DFT results

When the reaction Si-O + HBr → Si-Br + H-O of one molecule with one Si-O bond in amorphous SiO2 of ordinary density, built by bond switching (at one 1.64 Å bond picked for a low transition state, with the attacked Si bonded to 4 O, and the leaving O to 2 Si at an angle of 113° to the bond, at the transition state) is calculated with r²SCAN+rVV10 (remark: the glass is a bond-switching model; the highest of 2 saddles), the Bader charge on Si at the site of attack is 3.12 e, the leaving O Bader charge is -1.50 e, the Bader charge of the bromine from the molecule is -0.65 e and the QTAIM charge of the transferred H atom is 0.66 e.

When the reaction Si-N + H2 → Si-H + H-N of one molecule with one Si-N bond in a-SiCN:H (21 at.% H, Si₄₆N₃₂C₂₆H₂₈) (prior to adsorption, one representative bond of length 1.79 Å between the Si to be attacked (bound to 4 N) and the leaving N (bound to 3 Si, at 115° and 124° to the bond)) is calculated with r²SCAN+rVV10 (remark: the glass is a bond-switching model), the Bader charge on Si at the site of attack is 3.02 e and the leaving N Bader charge is -2.30 e.